Calculated properties

## Fr2KCeF6 [Fm-3m]
r²SCAN+U results
site moments (Ce): 0.93 μB

## Co₃Fe [Pnma, No. 62]
DFT-r2SCAN results
site moments (Fe): 2.95 μB

## Na₃NpS₆V₂ [C2/m, No. 12]
DFT-r2SCAN results
site moments (Np): 3.12 μB
site moments (V): 2.03 μB

## Ni₇Sc [Fm3̄m, No. 225]
DFT-r2SCAN results
site moments (Sc): -0.13 μB

## NiPt3 [Pmmm]
DFT-r2SCAN results
site moments (Ni): 1.03 μB

## F₆Li₂V [P4₂/mnm, No. 136]
r²SCAN+U results
site moments (V): 0.78 μB

## CHfTa [P3m1, No. 156]
DFT-r2SCAN results
site moments (Hf): 0.04 μB
site moments (Ta): 0.06 μB

## Li₂Na₂PaSe₄ [C2/m, No. 12]
DFT-r2SCAN results
site moments (Pa): 0.97 μB

## Cs3Pu2Br7 [Cmmm]
r²SCAN+rVV10 results
site moments (Pu): 5.41 μB

## CeMnO₆Pu [P4₂nm, No. 102]
r²SCAN+U results
site moments (Ce): 0.07 μB
site moments (Mn): 3.38 μB
site moments (Pu): 2.81 μB

## HfIn₅Sc₆ [Immm, No. 71]
DFT-r2SCAN results
site moments (Hf): 0.48 μB

## Ni₃Rh₃Sc₂ [Pmmm, No. 47]
DFT-r2SCAN results
site moments (Sc): -0.08 μB

## CuCr5Se8 [F-43m]
DFT-r2SCAN results
site moments (Cu): -0.16 μB

## Co₅Hf [F4̄3m, No. 216]
DFT-r2SCAN results
site moments (Hf): -0.33 μB

## CoIrSi [Pnma, No. 62]
DFT-r2SCAN results
site moments (Co): 1.45 μB
site moments (Ir): 0.10 μB
site moments (Si): -0.04 μB

## Ag2Cl2F [Cc]
DFT-r2SCAN results
site moments (F): 0.07 μB

## Cm2SiAt2 [P-3m1]
r²SCAN+rVV10 results
site moments (Cm): 6.80 μB
site moments (Si): -0.16 μB
site moments (At): -0.04 μB

## CuMgP₄Si₂ [I4̄, No. 82]
DFT-r2SCAN results
site moments (Cu): 0.09 μB
site moments (P): 0.03 μB

## Ba₃Mn₂O₉W [P3̄m1, No. 164]
r²SCAN+U results
site moments (Mn): 3.55 μB

## CeCuSn [P6₃/mmc, No. 194]
DFT-r2SCAN results
site moments (Ce): 1.02 μB

## GdP₂Tc₂ [I4/mmm, No. 139]
DFT-r2SCAN results
site moments (Gd): 7.09 μB
site moments (Tc): -0.04 μB

## Ba2HgF8 [Immm]
DFT-r2SCAN results
site moments (Hg): 0.10 μB

## BaCaMg₂Pd [P4/mmm, No. 123]
DFT-r2SCAN results
site moments (Ba): 0.19 μB
site moments (Pd): 0.07 μB

## Cd₂CsI₈Mn [P1̄, No. 2]
r²SCAN+U+rVV10 results
site moments (Mn): 4.31 μB